Calculated properties

Task: estimate the r²SCAN result for a (10-10) slab of Ta3GeC2 in P63/mmc (slab: large).
Answer: r²SCAN ΔE_ads(O) -1.38 eV

Task: estimate the r²SCAN result for Ni3Th3As4 in I-43d (remark: −2.93 eV on another face).
Answer: r²SCAN ΔE_ads(O) -2.22 eV

Q: What does r²SCAN give for a (10-14) slab of Hf2CN in R-3m?
A: The r²SCAN ΔE_ads(O) is -0.171 eV.

Q: What does r²SCAN give for the (1-10) surface of CuSF in P-1?
A: The r²SCAN ΔE_ads(O) is 1.501 eV, the *OOH adsorption energy ΔE from r2SCAN is 4.27 eV and the difference in adsorption energy (O minus OOH) at the r2SCAN level is -2.77 eV.

Q: What does r²SCAN give for a (10-17) slab of Ta2Hf2C3 in R-3m (slab: large)?
A: The r²SCAN ΔE_ads(O) is -3.08 eV.

Q: What does r²SCAN give for a (110) slab of AlNbRh2 in Fm-3m (slab: large)?
A: The r²SCAN ΔE_ads(O) is -1.63 eV, the *CO adsorption energy ΔE from r2SCAN is -1.99 eV and the difference in adsorption energy (O minus CO) at the r2SCAN level is 0.36 eV.

Q: What does r²SCAN give for a (10-10) slab of WC-type NbN in P-6m2 (slab: large)?
A: The r²SCAN ΔE_ads(O) is -2.011 eV.

Q: What does r²SCAN give for the (11-20) surface of Mn3Pd5Sn2 in R-3m?
A: The r²SCAN ΔE_ads(O) is -0.36 eV, the *CO adsorption energy ΔE from r2SCAN is -1.05 eV and the difference in adsorption energy (O minus CO) at the r2SCAN level is 0.689 eV.

Q: What does r²SCAN give for a (010) slab of Ni4BaKP4 in Cmmm?
A: The r²SCAN ΔE_ads(O) is -1.30 eV, the r²SCAN ΔE_ads(C) is 3.05 eV and the r2SCAN-calculated ΔΔE_ads(C − O) is 4.35 eV.

Q: What does r²SCAN give for a (10-10) slab of Hg3Pd2Sc3 in P-62m?
A: The r²SCAN ΔE_ads(O) is -2.90 eV.

Task: estimate the r²SCAN result for a (11-21) slab of Pd2Si in P-62m.
Answer: r²SCAN ΔE_ads(O) -0.022 eV, *OOH adsorption energy ΔE from r2SCAN 2.87 eV and difference in adsorption energy (O minus OOH) at the r2SCAN level -2.89 eV

Q: What does r²SCAN give for a (100) slab of γ-Nb4N3 (slab: large)?
A: The r²SCAN ΔE_ads(O) is -1.78 eV.

Task: estimate the r²SCAN result for Y2ZrPd3Al3 in Amm2.
Answer: r²SCAN ΔE_ads(O) -3.21 eV

Q: What does r²SCAN give for a (01-11) slab of Co2Fe in P-3m1 (slab: large)?
A: The r²SCAN ΔE_ads(O) is -0.712 eV.

Q: What does r²SCAN give for a (2-1-11) slab of AlMoGe in P3212?
A: The r²SCAN ΔE_ads(O) is -1.38 eV, the r²SCAN ΔE_ads(N) is -1.12 eV and the r2SCAN-calculated ΔΔE_ads(N − O) is 0.258 eV.

Q: What does r²SCAN give for a (110) slab of Mo3W in Fm-3m?
A: The r²SCAN ΔE_ads(O) is -1.97 eV, the r²SCAN ΔE_ads(C) is 1.07 eV and the r2SCAN-calculated ΔΔE_ads(C − O) is 3.04 eV.

Task: estimate the r²SCAN result for a (100) slab of CuAsTe in Pnma (slab: large).
Answer: r²SCAN ΔE_ads(O) 1.444 eV, *OOH adsorption energy ΔE from r2SCAN 4.29 eV and difference in adsorption energy (O minus OOH) at the r2SCAN level -2.84 eV

Q: What does r²SCAN give for a (110) slab of MnFe2Si in Fm-3m?
A: The r²SCAN ΔE_ads(O) is -1.56 eV, the r²SCAN ΔE_ads(N) is -1.63 eV and the r2SCAN-calculated ΔΔE_ads(N − O) is -0.066 eV.

Task: estimate the r²SCAN result for the (111) surface of Cu6InO8 in Fm-3m.
Answer: r²SCAN ΔE_ads(O) 2.70 eV, *OH adsorption energy ΔE from r2SCAN 0.47 eV and difference in adsorption energy (O minus OH) at the r2SCAN level 2.22 eV

Q: What does r²SCAN give for a (110) slab of InCdY2 in Fm-3m (slab: large)?
A: The r²SCAN ΔE_ads(O) is -2.982 eV.

Q: What does r²SCAN give for a (10-10) slab of Ga2Mo3TaC2 in P3m1?
A: The r²SCAN ΔE_ads(O) is -1.87 eV, the r²SCAN ΔE_ads(N) is -1.65 eV and the r2SCAN-calculated ΔΔE_ads(N − O) is 0.224 eV.

Task: estimate the r²SCAN result for the (11-2) surface of Ru3Ir7 in C2/m.
Answer: r²SCAN ΔE_ads(O) 0.04 eV, *CO adsorption energy ΔE from r2SCAN -2.19 eV and difference in adsorption energy (O minus CO) at the r2SCAN level 2.232 eV

Task: estimate the r²SCAN result for the (10-10) surface of Er2Rh9B6 in P6/mmm.
Answer: r²SCAN ΔE_ads(O) -2.25 eV, r²SCAN ΔE_ads(C) 1.38 eV and r2SCAN-calculated ΔΔE_ads(C − O) 3.631 eV

Q: What does r²SCAN give for the (111) surface of Pd16S7 in I-43m?
A: The r²SCAN ΔE_ads(O) is 1.32 eV, the *CO adsorption energy ΔE from r2SCAN is -1.61 eV and the difference in adsorption energy (O minus CO) at the r2SCAN level is 2.927 eV.